formula & symmetry & case & theory & calculated band gap [eV] \\
\hline
Al1 As2 Ga3 P2 & No. 2 & - & DFT-HSE06 & 1.07 \\
CrMnAl2 & - & (110) film, about 10 Å thick & DFT-HSE06 & 0.00 \\